Simulation summary

GGA-PBEsol gives AlCu3Nb2 in P6_3/mmc, no. 194 an incompressibility of 177 GPa. GGA-PBEsol predicts that Al incorporated on the Cd sublattice (Al_Cd) in CdCs3Br5 in I4/mcm, no. 140 (1-in-4 replacement) (remark: doubtful) has a net μ_spin per cell of 0.500 μB and a maximum site-projected spin moment of 0.151 μB. BEEF-vdW gives a neutral P vacancy (site 4 of 6) in InGaAl4P6 in P3m1 (48-atom cell) (remark: doubtful: the moment doesn't fit the electron count, so bands are partly filled on this k-mesh) a net μ_spin per cell of 0.778 μB and a maximum site-projected spin moment of 0.047 μB. r²SCAN predicts that Hg incorporated on the Zn sublattice (Hg_Zn) in Sn2Zn in Fm-3m, no. 225 (1-in-8 replacement) (remark: doubtful) has a density of states N(E) averaged over approximately EF ± 0.4 eV of 0.324 states/eV per atom. MACE-MPA-0 (machine-learned potential) predicts that Mo incorporated on the Ti sublattice (Mo_Ti) in Au4Pd2Ti in C2/m, no. 12 (1-in-4 replacement) has a ΔE_sub of 2.5 eV. optB88-vdW gives a neutral Ba vacancy (4-fold site) in Ba4MgIn in P4/mmm (24-atom cell) a density of states N(E) averaged over approximately EF ± 0.4 eV of 1.159 states/eV per atom. r2SCAN+SOC predicts that Rh4LaGe2 in P4_2/mnm, no. 136 (remark: doubtful: it includes the strain energy of another functional's geometry) has an E_form of -0.7 eV per atom. rMS-RPBEl predicts that the (110) facet of In6P2As3Sb in P2/m, no. 10 (10.3 Å thick) has a density of states N(E) averaged over approximately EF ± 0.2 eV of 0.243 states/eV per atom. GGA-PBEsol gives Sn2AsTe in R3m a C13 of 29.24 GPa, a C33 of 80.39 GPa, a C44 of 19.93 GPa, a Poisson's ratio from the Hill-averaged bulk and shear moduli of 0.320, a polycrystalline longitudinal elastic wave velocity vl of 3.249 km s⁻¹ and a transverse sound velocity vt of the polycrystalline aggregate of 1.673 km s⁻¹. GGA-PBEsol predicts that Ti2NiFeO6 in R3, no. 146 has a volume of 10 Å³/atom. TPSSh predicts that Nb incorporated on the Ti sublattice (Nb_Ti) (8-fold site) in Ti3Cs4S14 in C2/c, no. 15 (1-in-6 replacement) has a calculated widest gap in the density of states around EF of 1.158 eV, a calculated gap between the highest occupied and lowest unoccupied levels of 0.920 eV, a net μ_spin per cell of 1 μB and a maximum site-projected spin moment of 0.597 μB. PBEsol+DMFT gives P incorporated on the O sublattice (P_O) (4-fold site) in perovskite lanthanum titanium trioxide in Pnma, no. 62 (1-in-24 replacement) a largest lasting magnetic moment of any d shell in the paramagnetic regime of 0.465 μB and a largest instantaneous d-shell magnetic moment of 1.366 μB.